DFT results

BEEF-vdW + harmonic transition-state theory on rescaled rev-vdW-DF2 geometries and vibrations gives inward diffusion of O at the Al-terminated θ-CuAl2(001) surface (1.4 O atoms/nm², from its most stable site on the surface to that up to 2.15 Å deep) (remark: not checked against measurements) a log₁₀ k (T = 200 °C, k in s⁻¹) of -5.6, a log₁₀ k (T = 300 °C, k in s⁻¹) of -2.4 and a log₁₀ k (T = 400 °C, k in s⁻¹) of -0.1.
HSE06 at r2SCAN's lattice gives O incorporated on the N sublattice neighboring C incorporated on the N sublattice (O(N)–C(N)) in beta-silicon nitride (charge 0, Cs symmetry) an interatomic distance d_C–Si from the defect C, averaged over 3 adjacent Si atoms of 1.741 Å and an interatomic distance d_O–Si from the defect O, averaged over 2 adjacent Si atoms of 1.761 Å.
DD-r2SCAN gives a C-site vacancy neighboring As incorporated on the Si sublattice (V(C)–As(Si)) in 4H-silicon carbide (on the hexagonal site of C and the hexagonal site of Si, net spin 1 μB at charge +2 and 0 μB at charge +1) (remark: such values missed their lab check) a PL band width W(0 K) for electron capture by the +2 state of 0.36 eV and an emission bandwidth at 0 K for hole capture by a center of charge +1 of 0.37 eV.
HSE06 ΔSCF on r2SCAN+rVV10 geometries predicts that a surface O atom (bonded to 3 Zr, and to Cl of the adsorbate; 0.8 Å below the adsorbate-free surface's top heavy atom) beside reacted ClF3 (split into ClF (on O) and 2 × F (on Zr)) on hydroxylated m-ZrO2(-111) at a bridging OH coverage of 4.5 nm⁻² (coverage 0.75 per nm²) (remark: its lab check passed, but had no case like this; other products may be lower) has a binding energy Eb of the oxygen 1s level with respect to the vacuum level of the surface without adsorbates (calibrated to one measured line) of 536.14 eV and an O 1s CLS relative to the substrate component of 1.51 eV.
RPBE//rev-vdW-DF2 gives the reaction MoH2(cyclo[CCHCHCHCH])(Cp)* → MoH2(Cp)* + cyclo[CCHCHCHCH]* on Mo(111) (remark: this method puts whole depositions too far uphill) an energy of reaction with all species adsorbed separately of -0.60 eV.
r2SCAN ΔSCF on r2SCAN+rVV10 geometries gives a C atom (in C10H24MoN3; bonded to N and 3 C; C-N 1.44 Å, C-C 1.53 to 1.54 Å) of the adsorbed product of the step O-H* + Mo(NtBu)2(NMe2)2 → O-Mo(NtBu)2(NMe2)* + HNMe2 on hydroxylated monoclinic HfO2(-111), with 2.3 terminal OH and 2.3 bridging OH per nm² (coverage 0.76 per nm²) (remark: not checked against measurements; the product may have lower forms) a core-level C 1s binding-energy shift (relative to C bonded to N and 3 C in gaseous Mo(NtBu)2(NMe2)2) of 0.35 eV, an initial-state part of the C 1s shift (relative to C bonded to N and 3 C in gaseous Mo(NtBu)2(NMe2)2) of 1.14 eV and a final-state (screening) part of the C 1s shift (relative to C bonded to N and 3 C in gaseous Mo(NtBu)2(NMe2)2) of -0.79 eV.
r2SCAN on r2SCAN+rVV10 geometries gives a Hf atom (in Cl2Hf; bonded to 2 Cl, and to 2 O of the surface) of the adsorbed product of the step O-H* + O-HfCl3* → (O)2HfCl2* + HCl (earlier: HfCl4 binds at O-H and loses Cl as HCl) on amorphous SiO2 with 4.1 OH per nm² (coverage 0.69 per nm²) (remark: one small patch, and a learned potential made the glass; the surface is metastable, as it has a lower form; the product may have lower forms) a ground-state Bader charge of Hf of 2.48 e, a Bader charge on Hf in the core-hole state, including the charge of the hole of 2.57 e and a gain in QTAIM electron population of the adsorbate due to the core hole (exaggerates the charge transfer) of 0.42.
r2SCAN+rVV10 gives a surface Ir atom (bonded to 9 Ir, and to S of the adsorbate; 1.1 Å below the adsorbate-free surface's top heavy atom) beside intact adsorbed BuSH on Ir(111) with a quarter monolayer of O adsorbed at fcc hollows in a (2×2) pattern (coverage 0.98 per nm²) a shortest Ir-Ir bond distance of 2.72 Å, a length of the longest iridium–iridium bond of 2.78 Å and an Ir–S bond length to the adsorbate of 2.33 Å.
r2SCAN+rVV10//rev-vdW-DF2 predicts that C2H5 adsorbed on Si-terminated ZrSi2(021) (axes c < a < b) (remark: the same calculation in rev-vdW-DF2 missed its lab check) has a formation energy relative to CH4(g) and H2(g) of 0.29 eV.
rev-vdW-DF2 predicts that the transition state for diffusion of O into the Ru/Si-terminated CsCl-type RuSi(110) surface (1.4 O atoms/nm², between its most stable site up to 2.15 Å deep and that 2.15 to 4.3 Å deep) has a height of the oxygen atom over the uppermost atoms of the pristine surface of -2.08 Å, a nearest O–Si separation of 1.72 Å, a nearest O–Ru separation of 2.04 Å and a Bader effective charge of O of -1.51 e.
r2SCAN predicts that substitutional Sc (Sc(C)) in carbon (space group Fd-3m) (in its lowest form at each charge) has a lowest principal value of the force dipole tensor at defect charge q = 0 (positive when it dilates the crystal) of 23.5 eV, a median of the three elastic dipole tensor eigenvalues for the defect with charge 0 (positive when the crystal tends to expand) of 35.7 eV and a highest principal component of the elastic dipole tensor, P_max (charge state 0, positive for expansion of the host) of 51.9 eV.
PBEsol gives N lattice sites left vacant at random in hafnium mononitride (space group Fm-3m) (2.9 per 100 lattice sites, or 6% of the N sites) a shortest N–N distance of 3.14 Å, a shortest N–Hf distance of 2.19 Å and a shortest Hf–Hf distance of 3.10 Å.
r2SCAN gives amorphous Ta2N with one added Ir atom (relaxed from the largest voids, mean over sites) (remark: a learned potential made the glass) a Bader charge of Ir at its equilibrium site of -1.78 e, a volume assigned to iridium at rest by Bader partitioning of the charge density of 22.3 Å^3, a magnetic moment of Ir at rest of 0.0 Bohr magnetons and a nearest-neighbour distance from Ir at its equilibrium position of 2.36 Å.
r2SCAN-D4/SMD//B3LYP-D4 gives HF + GeH2(SiH3)2 → GeH2F(SiH3) + SiH4 (in water) (undissociated molecules at 1 mol/L in pure water, no explicit solvent) (remark: checked against only a few measurements; the continuum hydrates HF too weakly) a ΔrG(25 °C) of -30.0 kJ/mol.
DD-PBE0 on r2SCAN geometries gives an interstitial Zn in OSG (SiCOH) (a quarter of bridging linkages CH2) (charge +1, Fermi level at mid-gap, mean over cells' lowest sites) (remark: not checked against measurements; the glass is a bond-switching model) a solution energy (atomic Zn reference) of 0.97 eV.
HSE06-D3(BJ)//r2SCAN+rVV10 predicts that the reaction Si-H* + Hf(MeCp)2Me2 → Si-Hf(MeCp)2Me* + CH4 (Hf(MeCp)2Me2 = dimethylbis(methylcyclopentadienyl)hafnium) on 2×1-reconstructed Si(100) with both atoms of each dimer terminated by one H apiece (1.18 nm² cell) (remark: r2SCAN+rVV10 missed its lab check on barriers) has a transition-state energy relative to the separated reactants of 0.21 eV.
r2SCAN+rVV10//rev-vdW-DF2 gives the reaction SiCl2I* → SiCl2* + I* on Si-terminated Mo3Si(110) (remark: not checked against measurements) an energy of reaction with all species adsorbed separately of -0.05 eV.
r2SCAN-D4//ωB97X-D3(BJ) predicts that the dissociative (e,2e) reaction of gas-phase AsFBr2 leading to neutral AsBr2 and the F⁺ ion (remark: not checked against measurements) has a 0 K thermochemical limit for the reaction of 21.93 eV.
r2SCAN gives V_N near the Al2O3/Al0.25Ga0.75N(0001) interface (4.0 Å into the Al0.25Ga0.75N from interface 1, the Ga face, (0001), of Al0.25Ga0.75N against Al2O3, at a site bonded to 2 Al + 2 Ga, Fermi level at the VBM of Al0.25Ga0.75N, against N2 molecules) (remark: one site in one model; not checked against measurements) an E_f (q = +3) of 2.45 eV, an E_f (q = +2) of 2.46 eV, an E_f (q = +1) of 2.53 eV, an E_f (q = 0) of 5.18 eV and an E_f (q = -1) of 8.19 eV.
PBEsol ΔSCF on HSE06 geometries gives an As atom (bonded to 4 Ga at 2.44 to 2.63 Å; 2.8 Å into the GaAs from the interface) in a stack of HfO2 on GaAs(110) (remark: atoms' shifts narrowly missed their lab check; one small model of the interface) an As 3d core-level shift with respect to the mean binding energy in the GaAs interior of 0.00 eV, an As 3d BE shift due to initial-state effects, relative to the average BE inside the GaAs of 0.04 eV and a final-state term of ΔEB(As 3d) relative to the mean line in the GaAs interior of -0.04 eV.
transition-state theory on rev-vdW-DF2//r2SCAN+rVV10 gives HfCl4 adsorbed on a full inhibitor layer of 3-hexyne (bound by hexyne → C6H9* + ½ H2; 2.8 per nm²), less one molecule per cell, on bare TiN(100) surface (1.78 nm² cell, gas at 10 Pa) (remark: not checked against measurements; its electronic state is in doubt; with estimated vibrations) a log10 θeq of the intact molecule at 250 °C, neglecting reactions of 0.0.
transition-state theory on PBE0-D3(BJ) predicts that the gas-phase reaction Zn(NiPr2)2 → ZnH(NiPr2) + iPrN=CMe2 (remark: not checked against measurements) has a log10 of the high-pressure-limit rate constant in s⁻¹ at 200 °C of -5.6, a log10 of the high-pressure-limit rate constant in s⁻¹ at 300 °C of -2.3 and a log10 of the high-pressure-limit rate constant in s⁻¹ at 400 °C of 0.1.
DD-RSH-CAM predicts that Ti incorporated on the Mo sublattice (Ti(Mo)) in 2H-molybdenum ditelluride (remark: this method missed its lab check) has a q_max (stable charge states) of 0.00 e and a q_min (lowest stable charge state) of -2 e.
r2SCAN+rVV10 predicts that a freestanding Hf0.5Zr0.5O2 membrane with (001) faces and 4 cation layers, derived from the polar oIII polymorph (Pca2_1) (polar axis c, Hf and Zr in alternate planes, with 2 × (O replaced by 2 F) on each face per 26 Å² cell, faces named by its polarization as cut) (remark: not checked against measurements; the film left that phase as it relaxed, and what it became depends on the search) has an interlayer spacing between cation layers 1 and 2 (numbered from the positively polarized surface) of 2.815 Å, an interlayer spacing between cation layers 2 and 3 (numbered from the positively polarized surface) of 2.333 Å and an interlayer spacing between cation layers 3 and 4 (numbered from the positively polarized surface) of 2.815 Å.